Simulation summary

r2SCAN run on Ba4RhPd3 (P-3m1) finished: mass per unit volume = 6.61 g/cm³, decomposition energy (negative if stable) = 15 meV atom⁻¹, E_coh = 3.72 eV atom⁻¹, N(EF) = 0.47 per eV per atom
r2SCAN run on monoclinic Hf9Li3N11 (P2/m) finished: mass per unit volume = 11.57 g/cm³, decomposition energy (negative if stable) = 16 meV atom⁻¹, E_coh = 6.75 eV atom⁻¹, N(EF) = 0.13 per eV per atom
r2SCAN+rVV10 run on orthorhombic Sn2SrO3 (Pcca) finished: mass per unit volume = 4.60 g/cm³, decomposition energy (negative if stable) = 139 meV atom⁻¹, E_coh = 4.90 eV atom⁻¹
r2SCAN run on WC-type molybdenum monocarbide finished: mass per unit volume = 8.67 g/cm³, E_coh = 6.78 eV atom⁻¹, N(EF) = 0.192 per eV per atom [measured: density = 8.774 g/cm³ (WC type, 298 K, theoretical, from lattice constants)]
r2SCAN run on tetragonal Zr2Y15N19 (P4/mmm) finished: mass per unit volume = 5.61 g/cm³, decomposition energy (negative if stable) = 56 meV atom⁻¹, E_coh = 6.38 eV atom⁻¹, N(EF) = 0.15 per eV per atom
r2SCAN run on tetragonal GaCdCuAgS4 (I-4) finished: mass per unit volume = 4.69 g/cm³, decomposition energy (negative if stable) = 63 meV atom⁻¹, E_coh = 3.34 eV atom⁻¹, N(EF) = 0.59 per eV per atom
r2SCAN run on triclinic TiBi6F22 (P-1) finished: mass per unit volume = 6.69 g/cm³, decomposition energy (negative if stable) = 36 meV atom⁻¹, E_coh = 4.06 eV atom⁻¹
r2SCAN run on hexagonal W3Al2N6 (P63/mcm) finished: mass per unit volume = 10.71 g/cm³, decomposition energy (negative if stable) = -36 meV atom⁻¹, E_coh = 6.41 eV atom⁻¹
r2SCAN run on tetragonal SnSr4NaSe4 (P-4) finished: mass per unit volume = 4.35 g/cm³, decomposition energy (negative if stable) = 46 meV atom⁻¹, E_coh = 4.07 eV atom⁻¹
r2SCAN+rVV10 run on monoclinic GeSiS3 (P21) finished: mass per unit volume = 2.70 g/cm³, E_coh = 4.14 eV atom⁻¹
r2SCAN run on trigonal Al2PbS3 (P-31m) finished: mass per unit volume = 3.96 g/cm³, decomposition energy (negative if stable) = 152 meV atom⁻¹, E_coh = 4.03 eV atom⁻¹
r2SCAN+U run on orthorhombic Mn2CaO4 (Fddd) finished: mass per unit volume = 4.30 g/cm³ [measured: Mn2CaO4 (marokite, Pbcm): density = 4.64 g/cm³ (single crystal)]